{"compound": "Bi3 Te4", "space_group": "R-3m", "method": "r2SCAN+rVV10", "volume [Å³/atom]": 34.5}